{"formula": "zincblende Si₀.₅Ge₀.₅", "sg": "F4̄3m", "case": "phosphorus substitutional on silicon complexed with an interstitial hydrogen atom, an ordered alloy, charge +1, spin 1/2, about C3v symmetry, nucleus: Ge with 4 Si at 2.39 to 2.40 Å, 3.62 Å from the atom with the most spin, mean of 3 alike", "xc": "HSE06 hybrid DFT", "remark": "this charge is never the stable one; the isotropic part lacks core polarization", "principal ⁷³Ge hyperfine value (smallest in size) [MHz]": -10.5, "principal ⁷³Ge hyperfine value (middle in size) [MHz]": -11.0, "principal ⁷³Ge hyperfine value (largest in size) [MHz]": -13.7}